Crystal  Symmetry  System  Functional  Remark  Mean electron mass [electron masses]
CdPbSTe  R3m, #160  -  DFT-PBEsol  -  0.14
Ca4MgS2Te3  Imm2, #44  -  DFT-r2SCAN  -  0.46
CsCuNa2O2  I4/mmm, #139  -  optB88-vdW  -  0.54
Ca3AsIBr2  P4/mmm  -  DFT-r2SCAN  -  0.37
Pb4S2SnTe3  Cm, #8  -  optB86b-vdW  -  0.13
Ga3O8ScZn2  R-3m, #166  -  DFT-r2SCAN  -  0.28
Cs3KLi2P2  Pm, #6  -  DFT-r2SCAN  -  0.26
ZrAuGa  F-43m  -  r2SCAN+rVV10  -  0.43
InO3Sb  Pna21, #33  -  r2SCAN+D4  -  0.92
ordered Mg0.5Hg0.5Te  Pmn21, #31  -  BLYP  doubtful: the gap is so narrow that the bands may be inverted  0.05
CsLiTe  P4/nmm, #129  -  PBEsol+D3(BJ)  -  0.57
Cd2Mg3S6Zn  Cm, #8  -  DFT-r2SCAN  -  0.22
HfPtSe6Sn  P312, #149  -  BEEF-vdW  -  0.81
Mg2CdZnSe2S2  Amm2  -  DFT-PBEsol  -  0.17
CdCu2STe3Ti  Cm, #8  -  DFT-HSE06  -  0.74
AsBrCl2Zn3  Pm, #6  -  DFT (LDA)  -  0.19
Mg3ZnS3Te  Pm  -  HISS  -  0.25
Sr2Ga2Si2PN5  P1  -  DFT-PBEsol  -  0.40
CF2N2Sr2  P-3m1, #164  -  DFT-r2SCAN  -  0.61
ordered AlAs0.4Sb0.6  Imm2, #44  -  DFT-r2SCAN  -  0.35
Hf2ZrNi4Sb4  I-42m  -  DFT-r2SCAN  -  1.18
Cl4Ga2HgPb  C2/m, #12  -  DFT-PBEsol  -  0.35
KLiO2Zn  P3m1, #156  -  DFT (LDA)  -  0.30
Cd3HgSe2Te2  Cmm2, #35  -  PBEsol+D3  -  0.05
YSc2In3Se6  C2/m  -  WC  doubtful: the gap is so narrow that the bands may be inverted  0.74
Zn2P2Se5S  P1  -  rVV10  -  0.16
K2ThPbSeS3  Pm  -  LAK  -  0.91
Cs3TeO4H  P-43m  -  AM05  -  1.29
ordered In0.2Al0.8N  R-3m, #166  -  DFT-r2SCAN  -  0.54
K2O5P2S  Imm2, #44  -  mTASK  -  2.20
ZrAuAl  F-43m  -  DFT (LDA)  -  0.30
CeO4Sn  P4/nmm, #129  2 + 2 superlattice  DFT (LDA)  -  0.30